DFT results

crystal & symmetry & functional & magnetic moment per atom [Bohr magnetons per atom] \\
\hline
BaEu$_2$V$_2$O$_8$ & No. 166 & r²SCAN & 1.08 \\